First-principles data

With MACE-MPA-0 (machine-learned potential), we obtain for CdBa2B2O6 [No. 12] a volume per atom of 14.4 Å^3/atom.
Calculations on ScTeI [No. 156] with PET-OMAD-S+D3(BJ) (machine-learned potential) yield a volume per atom of 29.1 Å^3/atom.
With r2SCAN, we obtain for W6Ni7 intermetallic [No. 166] a volume per atom of 12.7 Å^3/atom.
With r2SCAN, we obtain for MgYPd2 intermetallic [No. 123] a volume per atom of 18.7 Å^3/atom.